Simulation summary

formula	symmetry	system	theory	specific surface energy [J m-2]
selenium dioxide (SeO₂)	P6₃/m	(123̄1) surface	r2SCAN+rVV10	0.41